DFT results

HISS run on Ba2CuSe3 in Immm finished: lowest ω_opt(Γ) (< 0 if imaginary) = 52.68 1/cm
DFT-PBEsol run on CdNiC2O6 in R-3 finished: lowest ω_opt(Γ) (< 0 if imaginary) = 138.6 1/cm